Calculations on NaAcPb2S4 in I4/mmm with PBEsol yield a volume of 25.9 Å³ per atom.
Calculations on the (110) surface of Rh$_{4}$Pt$_{5}$ in I4/mmm, tetragonal (thickness t = 11.6 Å) with r²SCAN yield a density of states within about 0.2 eV of the Fermi level of 1.817 states/eV per atom.
With MACE-MPA-0 (machine-learned potential), we obtain for a neutral Sb antisite on the Cd site in BaCaCdSb$_{2}$ in Cmc2$_{1}$, orthorhombic (relative to the pure elements, supercell of 30 atoms) a defect formation energy of 1.04 eV.
Calculations on neutral interstitial Y in RbYIn$_{2}$Cl$_{6}$ in R3, rhombohedral (relative to the pure elements, supercell of 30 atoms) with r²SCAN (remark: doubtful: it includes the strain energy of another functional's geometry) yield a defect formation energy of -0.30 eV.
With PBEsol, we obtain for KMgSbBr6 in P312 a mean electronic relative permittivity of 3.706, a long-wavelength refractive index (mean over directions) of 1.925 and a birefringence (extraordinary less ordinary index) of -0.209.
With PET-MAD-S 1.6 (machine-learned potential), we obtain for ZrNb$_{2}$V$_{3}$Ir$_{2}$ in C2, monoclinic a shear modulus (Hill average) of 84.04 GPa, a Young's modulus (Hill average) of 218.6 GPa, a highest zone-centre vibration of the computed cell of 309.8 cm⁻¹, an energy of mixing from ZrNb5Ir2 and ZrV5Ir2 in the P-4m2 structure of 12.98 meV/atom, a Poisson's ratio (Hill average) of 0.300 and a longitudinal speed of sound in a polycrystal of 5.250 km/s.
With PBEsol+U, we obtain for Sb at the Se position (site 2 of 2) in LaCu$_{2}$BiO$_{2}$Se$_{2}$ in P4mm, tetragonal (1/8 substitution) a calculated gap between filled and empty levels of 0.000 eV.
With mBEEF, we obtain for the (11$\bar{2}$0) surface of HfTa$_{2}$NbN$_{4}$ in P3m1, trigonal (thickness t = 7.5 Å) (remark: doubtful: it includes the strain energy of another functional's geometry) a surface energy of 2.43 J/m².
Calculations on As at the O position in 2H-YCuO$_{2}$ in P6$_{3}$/mmc, hexagonal (1/16 substitution) with vdW-DF2 (remark: doubtful: it includes the strain energy of another functional's geometry) yield a substitution energy of 6.51 eV.
Calculations on the (110) surface of AgCuIn2Bi2 in F222 (4.8 Å film) with r²SCAN yield a surface energy of 0.33 J/m².
With PET-OMat-S (machine-learned potential), we obtain for a neutral Sc-site vacancy (next to 1 Al, 7 Mg and 6 Sc) in Mg$_{5}$Sc$_{6}$Al in Cmmm, orthorhombic (relative to the pure elements, supercell of 36 atoms) a defect formation energy of 1.26 eV.
With DD-RSH-CAM, we obtain for theta-Al$_{2}$O$_{3}$ a calculated widest gap near the Fermi level of 8.621 eV and a calculated gap between filled and empty levels of 8.621 eV. Experiment gives it a band gap of 7.4 eV (θ).
With OFR2, we obtain for the (110) surface of Nb$_{3}$Ni$_{2}$ in I4/mmm, tetragonal (thickness t = 9.0 Å) a work function of 4.31 eV.
With HSE06, we obtain for Mg$_{5}$NiRh$_{5}$P in P1, triclinic (pair in the far arrangement) (remark: doubtful: it includes the strain energy of another functional's geometry) an interaction energy of the pair (negative for attraction) of 0.100 eV.
With HISS, we obtain for SrRuSi3 in I4mm a density of states within about 0.4 eV of the Fermi level of 0.391 states/eV per atom.
With PET-OMat-S (machine-learned potential), we obtain for Au at the Cd position in chalcopyrite CdSiAs$_{2}$ (1/10 substitution) a substitution energy of 0.54 eV.